DFT results

amorphous InGaZnO4 of low density (5.24 g/cm³), O atom (bonded to 1 Ga and 3 Zn; 2.90 Å from the defect) at an O vacancy holding one H (charge +1; as H on metal; the missing O was bonded to 2 Ga and 1 Zn; nearest metals Ga at 1.8 Å, Ga at 1.9 Å, Zn at 2.6 Å, Zn at 3.0 Å and Zn at 3.2 Å)
functional: r²SCAN
remark: such values missed their lab check; a learned potential made the glass
quadrupole coupling C_Q of ¹⁷O: 2.44 MHz
field-gradient asymmetry η: 0.45